Calculations on Os on C's site in C (space group Fd-3m) (in its lowest form at each charge) with HSE06 yield a change in formation energy at a hydrostatic volume change of -1.5% (charge +1, Fermi level at the valence band top) of 611 meV, a change in formation energy at a hydrostatic volume change of +1.5% (charge +1, Fermi level at the valence band top) of -594 meV, a change in formation energy at -2% biaxial strain in the (001) plane in the most favourable orientation (charge +1, Fermi level at the valence band top) of 1448 meV, a change in formation energy at +2% biaxial strain in the (001) plane in the most favourable orientation (charge +1, Fermi level at the valence band top) of -1199 meV, a change in formation energy at -1% strain under uniaxial stress along [110] in the most favourable orientation (charge +1, Fermi level at the valence band top) of 367 meV and a change in formation energy at +1% strain under uniaxial stress along [110] in the most favourable orientation (charge +1, Fermi level at the valence band top) of -300 meV. With HSE06, we obtain for the point defect Be_Si in silicon (lowest formation energy configuration for each q) (remark: the spin is unsure) a change in formation energy at a hydrostatic volume change of -1.5% (charge 0) of -58 meV, a change in formation energy at a hydrostatic volume change of +1.5% (charge 0) of 50 meV, a change in formation energy at -2% biaxial strain in the (001) plane in the most favourable orientation (charge 0) of -267 meV and a change in formation energy at +1% strain under uniaxial stress along [110] in the most favourable orientation (charge 0) of -26 meV. Calculations on the point defect Mn_Al in corundum (alumina) (lowest formation energy configuration for each q) with HSE06 (remark: the supercell may bias an open shell's anisotropy; not checked against measurements) yield a change in formation energy at a hydrostatic volume change of -1.5% (charge 0) of 98 meV, a change in formation energy at a hydrostatic volume change of +1.5% (charge 0) of -94 meV, a change in formation energy at -2% biaxial strain in the (001) plane (charge 0) of 211 meV, a change in formation energy at +2% biaxial strain in the (001) plane (charge 0) of -218 meV, a change in formation energy at -1% strain under uniaxial stress along [100] in the most favourable orientation (charge 0) of 1 meV and a change in formation energy at +1% strain under uniaxial stress along [100] in the most favourable orientation (charge 0) of -76 meV. Calculations on the (C_N + O_N) complex in beta-silicon nitride (lowest formation energy configuration for each q) with HSE06 (remark: the pair may not be bound; not checked against measurements) yield a change in formation energy at a hydrostatic volume change of -1.5% (charge +2, Fermi level at the valence band top) of 11 meV, a change in formation energy at a hydrostatic volume change of +1.5% (charge +2, Fermi level at the valence band top) of -19 meV, a change in formation energy at -2% biaxial strain in the (001) plane (charge +2, Fermi level at the valence band top) of 327 meV, a change in formation energy at +2% biaxial strain in the (001) plane (charge +2, Fermi level at the valence band top) of -444 meV, a change in formation energy at -1% strain under uniaxial stress along [100] in the most favourable orientation (charge +2, Fermi level at the valence band top) of 56 meV and a change in formation energy at +1% strain under uniaxial stress along [100] in the most favourable orientation (charge +2, Fermi level at the valence band top) of -57 meV. With HSE06, we obtain for the (Al_Zr + H_i) complex in HZO (space group Pc) (ordered phase of the alloy, minimum-energy defect configuration at each q) (remark: not checked against measurements) a change in formation energy at a hydrostatic volume change of -1.5% (charge 0) of -25 meV, a change in formation energy at a hydrostatic volume change of +1.5% (charge 0) of 10 meV, a change in formation energy at -2% biaxial strain in the (001) plane (charge 0) of -128 meV, a change in formation energy at +2% biaxial strain in the (001) plane (charge 0) of -3 meV, a change in formation energy at -1% strain under uniaxial stress along [100] (charge 0) of 51 meV and a change in formation energy at +1% strain under uniaxial stress along [100] (charge 0) of -65 meV. Calculations on Y on Zr's site in rock-salt ZrN (space group Fm-3m) with PBEsol (remark: not checked against measurements) yield a change in formation energy at a hydrostatic volume change of -1.5% of 99 meV, a change in formation energy at a hydrostatic volume change of +1.5% of -97 meV, a change in formation energy at -2% biaxial strain in the (001) plane of 222 meV, a change in formation energy at +2% biaxial strain in the (001) plane of -204 meV, a change in formation energy at -1% strain under uniaxial stress along [100] of 45 meV and a change in formation energy at +1% strain under uniaxial stress along [100] of -43 meV. With HSE06, we obtain for the (V_As + H_i) complex in aluminum arsenide (lowest formation energy configuration for each q) (remark: not checked against measurements) a change in formation energy at a hydrostatic volume change of -1.5% (charge +2, Fermi level at the valence band top) of 55 meV, a change in formation energy at a hydrostatic volume change of +1.5% (charge +2, Fermi level at the valence band top) of -67 meV, a change in formation energy at +2% biaxial strain in the (001) plane in the most favourable orientation (charge +2, Fermi level at the valence band top) of 127 meV, a change in formation energy at -1% strain under uniaxial stress along [110] in the most favourable orientation (charge +2, Fermi level at the valence band top) of 129 meV and a change in formation energy at +1% strain under uniaxial stress along [110] in the most favourable orientation (charge +2, Fermi level at the valence band top) of 30 meV. Calculations on substitutional technetium on the gallium site in gallium mononitride (lowest-energy configuration for each charge state) with HSE06 (remark: not checked against measurements) yield a change in formation energy at a hydrostatic volume change of -1.5% (charge +1, Fermi level at the valence band top) of 63 meV, a change in formation energy at a hydrostatic volume change of +1.5% (charge +1, Fermi level at the valence band top) of -60 meV, a change in formation energy at -2% biaxial strain in the (001) plane (charge +1, Fermi level at the valence band top) of 244 meV, a change in formation energy at +2% biaxial strain in the (001) plane (charge +1, Fermi level at the valence band top) of -101 meV, a change in formation energy at -1% strain under uniaxial stress along [100] in the most favourable orientation (charge +1, Fermi level at the valence band top) of 68 meV and a change in formation energy at +1% strain under uniaxial stress along [100] in the most favourable orientation (charge +1, Fermi level at the valence band top) of -14 meV. With PBEsol, we obtain for the point defect Ag_Ni in nickel disilicide (space group Fm-3m) (remark: not checked against measurements) a change in formation energy at a hydrostatic volume change of -1.5% of 219 meV, a change in formation energy at a hydrostatic volume change of +1.5% of -212 meV, a change in formation energy at -2% biaxial strain in the (001) plane of 125 meV, a change in formation energy at +2% biaxial strain in the (001) plane of -212 meV, a change in formation energy at -1% strain under uniaxial stress along [100] of 19 meV and a change in formation energy at +1% strain under uniaxial stress along [100] of -29 meV. Calculations on the point defect Al_C in 4H-silicon carbide (lowest formation energy configuration for each q) with HSE06 (remark: the same atoms are lower as another defect; the spin is unsure; not checked against measurements) yield a change in formation energy at a hydrostatic volume change of -1.5% (charge +1, Fermi level at the valence band top) of 368 meV, a change in formation energy at a hydrostatic volume change of +1.5% (charge +1, Fermi level at the valence band top) of -361 meV, a change in formation energy at -2% biaxial strain in the (001) plane (charge +1, Fermi level at the valence band top) of 722 meV, a change in formation energy at +2% biaxial strain in the (001) plane (charge +1, Fermi level at the valence band top) of -601 meV, a change in formation energy at -1% strain under uniaxial stress along [100] in the most favourable orientation (charge +1, Fermi level at the valence band top) of 194 meV and a change in formation energy at +1% strain under uniaxial stress along [100] in the most favourable orientation (charge +1, Fermi level at the valence band top) of -103 meV. Calculations on Mn on Cu's site in θ-CuAl2 (space group I4/mcm) with PBEsol (remark: not checked against measurements) yield a change in formation energy at a hydrostatic volume change of -1.5% of -11 meV, a change in formation energy at a hydrostatic volume change of +1.5% of 9 meV, a change in formation energy at -2% biaxial strain in the (001) plane of 50 meV, a change in formation energy at +2% biaxial strain in the (001) plane of -63 meV, a change in formation energy at -1% strain under uniaxial stress along [100] of 8 meV and a change in formation energy at +1% strain under uniaxial stress along [100] of -9 meV. With PBEsol, we obtain for the point defect Mn_Ru in ruthenium (remark: it may have changed its form; this method missed its lab check) a change in formation energy at a hydrostatic volume change of -1.5% of -87 meV, a change in formation energy at a hydrostatic volume change of +1.5% of 77 meV, a change in formation energy at -2% biaxial strain in the (001) plane of -178 meV, a change in formation energy at +2% biaxial strain in the (001) plane of 124 meV and a change in formation energy at -1% strain under uniaxial stress along [100] of -31 meV. Calculations on Cu on W's site in W (space group Im-3m) with PBEsol (remark: this method missed its lab check) yield a change in formation energy at a hydrostatic volume change of -1.5% of -96 meV, a change in formation energy at a hydrostatic volume change of +1.5% of 86 meV, a change in formation energy at -2% biaxial strain in the (110) plane of -182 meV, a change in formation energy at +2% biaxial strain in the (110) plane of 100 meV, a change in formation energy at -1% strain under uniaxial stress along [100] of -37 meV and a change in formation energy at +1% strain under uniaxial stress along [100] of 18 meV. With HSE06, we obtain for Bi on Zn's site in wurtzite ZnO (space group P63mc) (in its lowest form at each charge) (remark: not checked against measurements) a change in formation energy at a hydrostatic volume change of -1.5% (charge +1, Fermi level at the valence band top) of 204 meV, a change in formation energy at a hydrostatic volume change of +1.5% (charge +1, Fermi level at the valence band top) of -197 meV, a change in formation energy at -2% biaxial strain in the (001) plane (charge +1, Fermi level at the valence band top) of 282 meV, a change in formation energy at +2% biaxial strain in the (001) plane (charge +1, Fermi level at the valence band top) of -351 meV, a change in formation energy at -1% strain under uniaxial stress along [100] (charge +1, Fermi level at the valence band top) of 59 meV and a change in formation energy at +1% strain under uniaxial stress along [100] (charge +1, Fermi level at the valence band top) of -32 meV. Calculations on the point defect Ru_Cu in copper with PBEsol (remark: this method missed its lab check) yield a change in formation energy at a hydrostatic volume change of -1.5% of 49 meV, a change in formation energy at a hydrostatic volume change of +1.5% of -44 meV, a change in formation energy at -2% biaxial strain in the (111) plane of 84 meV, a change in formation energy at +2% biaxial strain in the (111) plane of -72 meV, a change in formation energy at -1% strain under uniaxial stress along [100] of 3 meV and a change in formation energy at +1% strain under uniaxial stress along [100] of -7 meV. With HSE06, we obtain for the point defect Ru_Hf in monoclinic hafnium oxide (space group P21/c) (lowest formation energy configuration for each q) (remark: the supercell may bias an open shell's anisotropy; not checked against measurements) a change in formation energy at a hydrostatic volume change of -1.5% (charge +1, Fermi level at the valence band top) of -57 meV, a change in formation energy at a hydrostatic volume change of +1.5% (charge +1, Fermi level at the valence band top) of 40 meV, a change in formation energy at -2% biaxial strain in the (001) plane (charge +1, Fermi level at the valence band top) of -384 meV, a change in formation energy at +2% biaxial strain in the (001) plane (charge +1, Fermi level at the valence band top) of 250 meV, a change in formation energy at -1% strain under uniaxial stress along [100] (charge +1, Fermi level at the valence band top) of -50 meV and a change in formation energy at +1% strain under uniaxial stress along [100] (charge +1, Fermi level at the valence band top) of 48 meV. Calculations on the point defect Li_Mo in C11b molybdenum disilicide with PBEsol (remark: not checked against measurements) yield a change in formation energy at a hydrostatic volume change of -1.5% of 15 meV, a change in formation energy at a hydrostatic volume change of +1.5% of -26 meV, a change in formation energy at -2% biaxial strain in the (001) plane of -24 meV, a change in formation energy at +2% biaxial strain in the (001) plane of -102 meV, a change in formation energy at -1% strain under uniaxial stress along [100] of -4 meV and a change in formation energy at +1% strain under uniaxial stress along [100] of -19 meV. Calculations on the point defect Be_Pt in platinum with PBEsol (remark: this method missed its lab check) yield a change in formation energy at a hydrostatic volume change of -1.5% of -138 meV, a change in formation energy at a hydrostatic volume change of +1.5% of 126 meV, a change in formation energy at -2% biaxial strain in the (111) plane of -148 meV, a change in formation energy at +2% biaxial strain in the (111) plane of 133 meV, a change in formation energy at -1% strain under uniaxial stress along [100] of -17 meV and a change in formation energy at +1% strain under uniaxial stress along [100] of 14 meV. Calculations on Ta on Si's site in zinc-blende SiGe (space group F-43m) (an ordered alloy, in its lowest form at each charge) with HSE06 (remark: not checked against measurements) yield a change in formation energy at a hydrostatic volume change of -1.5% (charge +1, Fermi level at the valence band top) of -29 meV, a change in formation energy at -2% biaxial strain in the (001) plane in the most favourable orientation (charge +1, Fermi level at the valence band top) of -164 meV, a change in formation energy at -1% strain under uniaxial stress along [110] in the most favourable orientation (charge +1, Fermi level at the valence band top) of -30 meV and a change in formation energy at +1% strain under uniaxial stress along [110] in the most favourable orientation (charge +1, Fermi level at the valence band top) of -29 meV. Calculations on the (Zn_Ga + Zn_Ga) complex in IGZO (space group P2/m) (ordered cation arrangement, most stable geometry at each charge q) with HSE06 (remark: the supercell may bias an open shell's anisotropy; not checked against measurements) yield a change in formation energy at a hydrostatic volume change of -1.5% (charge +1, Fermi level at the valence band top) of 169 meV, a change in formation energy at a hydrostatic volume change of +1.5% (charge +1, Fermi level at the valence band top) of -175 meV, a change in formation energy at -2% biaxial strain in the (001) plane (charge +1, Fermi level at the valence band top) of 150 meV, a change in formation energy at +2% biaxial strain in the (001) plane (charge +1, Fermi level at the valence band top) of -85 meV, a change in formation energy at -1% strain under uniaxial stress along [100] (charge +1, Fermi level at the valence band top) of 7 meV and a change in formation energy at +1% strain under uniaxial stress along [100] (charge +1, Fermi level at the valence band top) of -7 meV. Calculations on the point defect Pt_Al in aluminum with PBEsol (remark: this method missed its lab check) yield a change in formation energy at a hydrostatic volume change of -1.5% of -52 meV, a change in formation energy at a hydrostatic volume change of +1.5% of 54 meV, a change in formation energy at -2% biaxial strain in the (111) plane of -56 meV, a change in formation energy at +2% biaxial strain in the (111) plane of 84 meV, a change in formation energy at -1% strain under uniaxial stress along [100] of -5 meV and a change in formation energy at +1% strain under uniaxial stress along [100] of 17 meV. With HSE06, we obtain for N on O's site next to N on O's site in anatase TiO2 (space group I41/amd) (in its lowest form at each charge) (remark: not checked against measurements) a change in formation energy at a hydrostatic volume change of -1.5% (charge +4, Fermi level at the valence band top) of 338 meV, a change in formation energy at -2% biaxial strain in the (001) plane (charge +4, Fermi level at the valence band top) of 232 meV and a change in formation energy at -1% strain under uniaxial stress along [100] in the most favourable orientation (charge +4, Fermi level at the valence band top) of 46 meV. Calculations on the point defect Ir_In in c-indium oxide (lowest formation energy configuration for each q) with HSE06 (remark: the supercell may bias an open shell's anisotropy; not checked against measurements) yield a change in formation energy at a hydrostatic volume change of -1.5% (charge +1, Fermi level at the valence band top) of -90 meV, a change in formation energy at a hydrostatic volume change of +1.5% (charge +1, Fermi level at the valence band top) of 88 meV, a change in formation energy at -2% biaxial strain in the (001) plane in the most favourable orientation (charge +1, Fermi level at the valence band top) of -124 meV, a change in formation energy at +2% biaxial strain in the (001) plane in the most favourable orientation (charge +1, Fermi level at the valence band top) of 130 meV, a change in formation energy at -1% strain under uniaxial stress along [110] in the most favourable orientation (charge +1, Fermi level at the valence band top) of -26 meV and a change in formation energy at +1% strain under uniaxial stress along [110] in the most favourable orientation (charge +1, Fermi level at the valence band top) of 18 meV. Calculations on the (O_As + H_i) complex in gallium arsenide (lowest formation energy configuration for each q) with HSE06 yield a change in formation energy at a hydrostatic volume change of -1.5% (charge 0) of -90 meV, a change in formation energy at a hydrostatic volume change of +1.5% (charge 0) of 84 meV, a change in formation energy at +2% biaxial strain in the (001) plane in the most favourable orientation (charge 0) of 101 meV, a change in formation energy at -1% strain under uniaxial stress along [110] in the most favourable orientation (charge 0) of -98 meV and a change in formation energy at +1% strain under uniaxial stress along [110] in the most favourable orientation (charge 0) of -37 meV.